Simulation summary

## cleavage of the GeH–vinyl bond upon electron attachment to the isolated molecule to give the GeH⁻ anion and C$_{2}$H$_{3}$
PBE0-D3(BJ)//ωB97X-D3(BJ) results
remark: not checked against measurements
thermochemical threshold energy at 0 K: 1.88 eV

## the gas-phase dissociative electron attachment e⁻ + IrO2F2 → IrO2F⁻ + F
CCSD(T)//ωB97X-D3(BJ) results
remark: not checked against measurements; some of this molecule's thresholds have a large triples correction
thermochemical threshold energy at 0 K: -0.60 eV

## gas-phase dissociation Fe(C4H6)(CO) → Fe(CO) + 1,3-C4H6, ligand: butadiene
ωB97M-V//ωB97X-D3(BJ) results
remark: not checked against measurements; spin-contaminated; a ground state's spin is unsure
bond dissociation energy at 0 K: 2.33 eV

## gas-phase dissociation MoO2(NMe2) → MoO2 + NMe2
CCSD(T)//ωB97X-D3(BJ) results
remark: not checked against measurements; some of this molecule's thresholds have a large triples correction
bond dissociation energy at 0 K: 4.03 eV

## bilayer of MoSSe (S-Mo-Se from the bottom) in AbA CbC stacking, site order: bottom to top, uppercase = anion
HSE06 on r2SCAN+rVV10 geometries results
remark: not checked against measurements
valence band maximum relative to the vacuum above (at Γ): -4.890 eV
share of the valence band maximum on layer 1 from the bottom: 84 %
share of the valence band maximum on layer 2 from the bottom: 16 %
conduction band minimum relative to the vacuum above (at K): -3.635 eV
share of the conduction band minimum on layer 1 from the bottom: 0.00 %
share of the conduction band minimum on layer 2 from the bottom: 100 %

## Mo(110) (clean surface), surface Mo atom (bonded to 10 Mo, and to 2 Cl of the adsorbate; 0.1 Å above the adsorbate-free surface's top heavy atom) beside reacted GaCl3 (split into Ga (on Mo) and 3 × Cl (on Mo)), adsorbed at a surface density of 0.89 × 10¹⁴ per cm²
r2SCAN ΔSCF on r2SCAN+rVV10 geometries results
remark: its lab check passed, but had no case like this; other products may be lower
core-level Mo 3d5/2 binding energy (from the Fermi level, calibrated to one measured line): 227.85 eV
core-level Mo 3d5/2 binding-energy shift (relative to the substrate's own line): -0.05 eV
initial-state part of the Mo 3d5/2 shift (relative to the substrate's own line): 0.17 eV
final-state (screening) part of the Mo 3d5/2 shift (relative to the substrate's own line): -0.22 eV

## amorphous In-Ga-Zn oxide (In:Ga:Zn = 4:2:3), O atom (bonded to 2 In and 1 Zn at 1.90 to 2.17 Å), defect-free, quenched sample 4
HSE06 on r2SCAN geometries results
remark: such values missed their lab check; a learned potential made the glass
quadrupole coupling C_Q of ¹⁷O: 6.51 MHz

## hexagonal GaN (P63mc) in which Ge substitutes for 1.39% of the Ga (dopant concentration 6.1×10²⁰ cm⁻³), neutral dopants on a regular lattice, r2SCAN cell of the dopant-free crystal, SOC off
LAK on r2SCAN geometries results
remark: the same calculation in HSE06 missed its lab check
Fermi level above the valence band edge: 3.591 eV
rise of the absorption edge: 1.012 eV
optical effective mass of the electrons: 0.373 m_e
unscreened plasma energy: 1.50 eV

## water attack on the SiN_x model cluster Si(NH$_{2}$)$_{2}$(OH)-NHSiH$_{3}$ in the aqueous phase with rupture of the Si–N bond, pure water, 3 explicit water molecules added, via the associative pathway
r2SCAN-D4/SMD//B3LYP-D4 results
remark: this method missed its lab check; ωB97M-V's Si-N barriers are far below those from measured etch rates
Gibbs energy barrier at 25 °C (largest rise from the reactants or any minimum reached first): 52.8 kJ/mol
log10 of the Eyring rate per bond in s⁻¹ (25 °C, in pure water): 3.5

## F dopant at the O site of amorphous In-Zn-O with cation ratio In:Zn = 1:2, O position with first-shell Zn at 1.96, 2.03 Å and In at 2.06, 2.46 Å in the undefected host, E$_{F}$ at the CB minimum, (1/2)F$_{2}$ and (1/2)O$_{2}$ as energy references
DD-PBE0 results
remark: a learned potential made the glass; not checked against measurements; one site in one model
formation energy (charge +1): -1.23 eV
formation energy (charge -1): -0.32 eV

## full-Heusler Ni$_{2}$HfSn, r2SCAN-optimized geometry
LAK + Boltzmann transport with a constant mean free path results
remark: not checked against measurements
transverse orbital magnetoresistance Δρ/ρ (averaged over three axes, with field times mean free path at 100 T nm): 0.64 %
transverse orbital magnetoresistance Δρ/ρ (averaged over three axes, with field times mean free path at 1000 T nm): 40 %
longitudinal orbital magnetoresistance Δρ/ρ (averaged over three axes, with field times mean free path at 100 T nm): 0.15 %
longitudinal orbital magnetoresistance Δρ/ρ (averaged over three axes, with field times mean free path at 1000 T nm): 2.5 %

## the aqueous conversion of [InF2(H2O)4]⁺ (octahedral, singlet) to [InF2(H2O)5]⁺ (pentagonal bipyramidal, singlet), balanced by liquid water
ωB97M-V/SMD//B3LYP-D4 with no outer waters results
remark: not checked against measurements; a structure keeps a stray imaginary mode
standard Gibbs energy change at 25 °C: 16.2 kJ/mol

## cristobalite-like GeSe$_{2}$ (space group I$\bar{4}$2d), Ge-site La
r2SCAN+rVV10 with HSE06 band edges results
remark: this method missed its lab check
highest stable charge: 1 e
lowest stable charge: -1 e

## amorphous In-Ga oxide (In:Ga = 1:1), O atom (bonded to 3 In and 1 Ga at 2.11 to 2.22 Å), defect-free, quenched sample 2
HSE06 on r2SCAN geometries results
remark: such values missed their lab check; a learned potential made the glass
quadrupole coupling C_Q of ¹⁷O: 3.86 MHz

## O vacancy with added 2 F near the interface of amorphous SiO$_{2}$ on amorphous InGaZnO$_{4}$ (model 2), 0.4 Å deep in a-SiO$_{2}$, measured from interface 1
HISS results
remark: one site in one model; includes a wider rearrangement of the stack; not checked against measurements
passivation reaction energy (negative if exothermic) exchanging atoms with F2 molecules (Fermi level at mid-gap of amorphous InGaZnO4): -7.81 eV
passivation reaction energy (negative if exothermic) from 2 HF, releasing H2 (Fermi level at mid-gap of amorphous InGaZnO4): -1.72 eV

## monoclinic HfO$_{2}$, Rh interstitial, spin state with total moment 0 μB for defect charge +1 and 1 μB for defect charge 0
HSE06 results
remark: one charge is never the lowest (negative U); a lower electronic state was found; the host also self-traps holes; such barriers missed their lab check, and real ones can be far lower
classical capture barrier from the configuration-coordinate curves (hole capture at charge 0): 1.60 eV
Marcus capture barrier (hole capture at charge 0): 1.37 eV